{"compound": "orthorhombic ZnSiN2", "method": "PET-OMAD-S (machine-learned potential)", "volume per atom [Å³/atom]": 10.3}